Computed values

With r2SCAN on r2SCAN+rVV10 geometries, we obtain for a surface Mo atom (bonded to O and 10 Mo, and to O of the adsorbate; 1.2 Å below the adsorbate-free surface's top heavy atom; one of 2 alike) beside reacted N2O (split into N2 (on Mo) and O (on Mo)) on O-covered Mo(110) (0.50 ML, threefold sites, 2×1) (adsorption density 0.89 nm⁻²) (remark: other products may be lower) a ground-state QTAIM charge of Mo of 0.72 e and a Bader charge on core-ionised Mo, counting the hole's positive charge of 0.26 e. With r2SCAN on r2SCAN+rVV10 geometries, we obtain for a Mo atom (bonded to O and 4 Cl, and to O of the surface) of intact adsorbed MoOCl4 on Al2O3 (amorphous, 7.2 surface OH per nm²) (adsorption density 0.90 nm⁻²) (remark: one small patch, and a learned potential made the glass; the surface is metastable, as it has a lower form; less sure, as electrons probably drifted into a level that the hole pulls down) a Bader charge on core-ionised Mo, counting the hole's positive charge of 2.06 e and a core-hole-induced increase in the adsorbate's Bader electron count (overestimates CT) of 0.42. Calculations on a Mo atom (in C8H25MoN4; bonded to 4 N, and to Ru of the surface) of reacted Mo(NMe2)4 (turned into C8H25MoN4 (with H from the slab, on Ru)) on Ru(0001) with one fcc-bound H atom per top-layer Ru atom (adsorption density 0.99 nm⁻²) with r2SCAN on r2SCAN+rVV10 geometries (remark: other products may be lower) yield a ground-state QTAIM charge of Mo of 1.82 e, a Bader charge on core-ionised Mo, counting the hole's positive charge of 1.39 e and a core-hole-induced increase in the adsorbate's Bader electron count (overestimates CT) of 1.18. Calculations on the complex formed by S-site C and S-site C in 2H-molybdenum disulphide (2H polytype, at the measured lattice, charge -2, atom: Mo with 2 C at 2.03 Å and 4 S at 2.39 Å, 2.0 Å from the defect) with r²SCAN yield a Mo Bader charge q (ground state) of 1.38 e and a change in Mo Bader charge relative to the perfect crystal of 0.12 e. With r²SCAN, we obtain for an extra Mo atom in amorphous SiOCN with 11% H (charge 0, mean over cells' lowest sites) (remark: the glass is a bond-switching model) a Bader charge on the Mo atom of 1.01 e and a total magnetic moment of 4 μ_B. With r²SCAN, we obtain for Mo_i in amorphous Ti47N33O20 (inserted into the largest voids, then relaxed, average over sites) (remark: a learned potential made the glass) a Bader charge of Mo at the saddle point of the lowest-barrier hop of 0.77 e, a Bader volume of Mo at the transition state of the easiest hop of 16.9 Å³, a magnetic moment of Mo at the saddle point of the lowest-barrier hop of 0.2 μ_B and a NN distance of Mo (saddle point, lowest-barrier hop) of 1.99 Å.